O<sub>2</sub> on a clean Rh monolayer on Pt(111) / the mean of r2SCAN and BEEF-vdW / activation energy for O<sub>2</sub> dissociation 0.00 eV / adsorption energy of dissociatively adsorbed O<sub>2</sub> -4.70 eV / surface work function (WF) before interaction with the incident O<sub>2</sub> 5.24 eV
substitutional P on Si site 2 (1 Ti, 2 Ge and 2 Si neighbors) in the amorphous Ti<sub>0.50</sub>(Si,Ge)0.50 contact layer on Si<sub>0.5</sub>Ge<sub>0.5</sub> (sample 15) / DFT-r2SCAN / excess volume introduced by the dopant -1.94 Å^3 / energy left over after taking out the dopant atom 0.0011 eV / size of the volume change retained after the dopant is taken out 0.44 Å^3
oxygen on a monolayer of Ir on Ru on Ir(111) / the mean of r2SCAN and BEEF-vdW / O adatom adsorption energy (1/4 ML) -1.46 eV / perpendicular O–substrate stretch at θ = 1/4 ML 496 cm-1 / energy to exchange the top two layers with adsorbed oxygen -0.19 eV atom⁻¹
Rh Σ5(210) GB with C inserted into cavity 1 / LDA (VASP, on a learned potential's structure, mesh ang: 32) / E<sub>seg</sub> per defect -0.42 eV / grain boundary formation energy 1.28 J m-2
substitutional P on Si site 1 of plane 5, with 4 Si nearest neighbors, in sample 1 of an amorphous Ti<sub>0.33</sub>Si<sub>0.67</sub> contact to Si / r2SCAN (VASP, relaxed, k points: 4) / segregation energy with respect to a bulk site -0.38 eV / change in electron Schottky barrier height -0.988 eV / excess volume introduced by the dopant -1.53 Å^3
Σ17(530) grain boundary in Mo with S at interstitial site 1 and C at interstitial site 3 / DFT-r2SCAN / excess volume 0.675 Å / area-specific resistance (ASR) 1.314 fΩ m²
chemisorbed oxygen on Rh/Ru(0001) capped with one monolayer of Ru (+2% strain) / the mean of r2SCAN and BEEF-vdW / O adatom adsorption energy (1/4 ML) -2.98 eV / E<sub>ads</sub>(O) from 1/4 to 1/2 ML -2.51 eV / differential O chemisorption energy (1/2 → 1 ML) -1.90 eV / work-function change Δφ at 1/4 monolayer 0.21 eV / perpendicular O–substrate stretch at θ = 1/4 ML 446 cm-1 / energy to exchange the top two layers with adsorbed oxygen 0.039 eV atom⁻¹
O adlayer formed by exposing a monolayer of Mo on W(110) to 1000 langmuir of O<sub>2</sub> at 250 K / BEEF-vdW (VASP) / E<sub>ad</sub> of the most recently adsorbed O atoms -3.11 eV / E<sub>ads</sub>,avg(O) -3.65 eV